Simulation summary

AgInI4 [I-4] by r2SCAN+rVV10 -> density 5.05 g/cm³, energy above competing phases -3 meV/atom, cohesive energy 2.44 eV/atom